formula & symmetry & case & method & remark & result \\
\hline
LiInC & P6_3/mmc & - & GW (G₀W₀@PBE) & - & calculated minimum direct band gap 0.626 eV \\
BaYO6I & P312 & - & SevenNet-0 (machine-learned potential) & - & lowest optical phonon frequency at Γ (imaginary shown as negative) 63.90 cm^-1 \\
C10H4N2S2 & P-1 & - & rVV10 & doubtful & effective mass of electrons 2.06 m_0 \\
CsRbH2 & P4/mmm & - & PBEsol+D3(BJ) & - & Debye characteristic temperature from elastic data 214.4 K \\
Cu3IrGa8 & Pm-3m & - & PBEsol & - & lowest optical phonon frequency at Γ (imaginary shown as negative) 83.70 cm^-1 \\
MnGeO2 & Cmc21 & - & MS0 & - & magnetization M 0.00 μB per atom \\
W4Ni & I4/m & - & OFR2 & - & density of states within about 0.2 eV of the Fermi energy 0.916 states/eV per atom \\
K2LiCrH6 & P-3m1 & - & MS2 & - & mean atomic volume 13.9 Å^3/atom \\
Co4Pd & I4/mmm & +1.5% biaxial strain in the (100) plane & rev-vdW-DF2 & - & magnetization M 1.39 μB per atom \\
BaPbHgO2I2 & Cm & - & PBEsol & - & calculated minimum direct band gap 2.442 eV \\
Ba3Cd4Ge2 & C2/m & - & PET-MAD-S 1.6 (machine-learned potential) & - & mean atomic volume 31.5 Å^3/atom \\
yavapaiite-type SrGeP2O8 & C2/m & - & HSE06 & - & calculated minimum direct band gap 6.645 eV; 50th-percentile optical transition energy 14.52 eV \\
HFeOSe & Pm & -3% biaxial strain in the (010) plane, other dimensions held & r²SCAN & - & magnetization M 0.06 μB per atom \\
thortveitite-type indium disilicate & - & -1.6% uniaxial strain along [001] & HSE06 & - & calculated minimum direct band gap 4.803 eV; E_strained − E_unstrained 1.654 meV per atom; longitudinal stress in uniaxial tension (+) or compression (−) -2.511 GPa \\
Fe3Co3Pt2 & Fmmm & -2.25% biaxial strain in the (010) plane, other dimensions held & PBEsol+DMFT & - & maximum PM-phase persistent d-shell moment 2.026 Bohr magnetons; largest unscreened (instantaneous) d-shell local moment 2.500 Bohr magnetons \\
VMo3S7Se & P3m1 & on the lattice of TaMo3S7Se & r²SCAN & - & calculated energy band gap 0.00 eV \\